Calculations on a sheet of InClBr2 (P1) (2 layers) with HSE06+D3 yield a theoretical smallest direct gap of 4.400 eV.
With r2SCAN meta-GGA, we obtain for a (100)-oriented Ag3AsS4 surface (#121) (8.4 Å slab) a surface energy of 0.38 J/m².